Computed values

1. BaPd₂Ga(010) slab (Pmmn), film thickness 13.9 Å: r²SCAN+SOC electron work function 3.39 eV
2. SrAg₂Zn(11-20) slab (R3m), film thickness 6.8 Å: DFT (LDA) (remark: doubtful: the cells may differ in a second way, such as a distortion that only some of them made, so their differences needn't come from the stated change) specific surface energy 1.10 J/m²
3. MnFe₂Pt₂Ni (P4/mmm), point defect Ag_{Fe} (site 3 of 3), 1/16 substitution: DFT-r2SCAN (remark: not the ground state) energy of substitution 1.13 eV
4. Ti₂Pd₂Sn(10-11) slab (R-3m), film thickness 7.4 Å: MS0 DOS within ~0.2 eV of EF 0.616 states/eV per atom, DOS spin polarization near EF 3.07 %, largest on-site spin moment 1.157 μ_B
5. RbNaPb2As2 (P3m1), (11-20) surface, 10.7 Å film: MS1 E_vac − E_VBM 3.40 eV
6. HfBi₃ (Cmcm): HISS calculated Eg 0.00 eV
7. Au₄Ag₃Al (P4/mmm): DFT-PBEsol DOS within ~0.2 eV of EF 0.272 states/eV per atom
8. Zr2TiN (Immm), neutral H interstitial, 36-atom cell: DFT-r2SCAN DOS within ~0.4 eV of EF 0.660 states/eV per atom
9. ScHfPt (Pnma): HSEsol DOS within ~0.4 eV of EF 0.436 states/eV per atom
10. ZrNbTa₂SiGe (Imm2): DFT-r2SCAN atomic volume 17.6 Å3/atom
11. Ti₄Fe(100) slab (I4/m), film thickness 10.6 Å: DFT (LDA) DOS within ~0.2 eV of EF 1.339 states/eV per atom
12. ordered Cd₀.₂Zn₀.₈Te (Cm), point defect Li_{Cd}, 1/5 substitution: DFT-r2SCAN lattice parameter a 14.50 Å, b lattice parameter 4.361 Å, c-axis lattice parameter 10.71 Å, average of the 4 shortest interatomic distances from the doping site 2.705 Å, volumetric strain based on volume per atom -0.820 %